Computed values

We ran vdW-DF2 on a (100)-oriented tetragonal LaZnNiGe$_2$ surface (I$\bar{4}$m2, No. 119) (6.2 Å film) (remark: doubtful) and found that its density of states within about 0.2 eV of the Fermi level is 0.664 states/eV per atom.

We ran PBEsol on I on the Br site (next to 2 Th) in a sheet of SrThBr$_6$ (1 in 24) and found that its substitution energy is 0.57 eV.

When the (11-20) surface of PdNi5 (P-6m2) (6.3 Å film) is calculated with PBEsol, the surface energy is 2.27 J/m².

When Mg on the Ti site in orthorhombic TiPdSi (Pnma, No. 62) (1 in 8) is calculated with PBEsol, the computed gap between filled and empty levels is 0.000 eV.

When a two-dimensional crystal of monoclinic NaTaBr$_6$ (C2/m, No. 12) (2 layers) is calculated with SG4 (remark: doubtful), the electron effective mass is 1.50 electron masses.

When a (001) slab of Ba$_4$PbAt$_4$ (about 11 Å thick (on the ordered crystal's own axes)) is calculated with WC, the ionization energy is 3.34 eV.

We ran BEEF-vdW on a neutral missing Pd atom in tetragonal ScTiPd$_2$ (P4/mmm, No. 123) (32-atom cell, from the pure elements) (remark: doubtful: it includes the strain energy of another functional's geometry) and found that its formation energy is 2.05 eV.

When a (010)-oriented monoclinic BiAlTe$_3$ surface (P2$_1$/m, No. 11) (8.3 Å film) is calculated with r2SCAN (remark: doubtful: it includes the strain energy of another functional's geometry), the surface energy is 0.19 J/m².

When a two-dimensional crystal of monoclinic Ta$_2$WS$_5$Se (Cm, No. 8) (2 layers) is calculated with r²SCAN-L, the density of states within about 0.2 eV of the Fermi level is 0.577 states/eV per atom.

When a neutral Y-on-Sc antisite (site 2 of 3) in monoclinic YSc$_3$In$_3$N$_7$ (Cm, No. 8) (42-atom cell, from the pure elements) is calculated with r²SCAN+D3(BJ)-ATM, the formation energy is 0.44 eV.

We ran HSE06 on a (110)-oriented orthorhombic Y$_4$CN surface (Imma, No. 74) (7.5 Å film) and found that its work function is 2.42 eV.

When a (100) slab of Ca$_4$Sb$_2$N (about 10 Å thick (on the ordered crystal's own axes), with Ba for the outermost Ca) is calculated with mBEEF, the work function is 3.83 eV.